First-principles data

Compound & Space group & Method & D(E) averaged from about 0.2 eV below to about 0.2 eV above E_F [states/eV per atom] \\
\hline
Ga2Al2N3P & P3m1 & LAK & 0.036 \\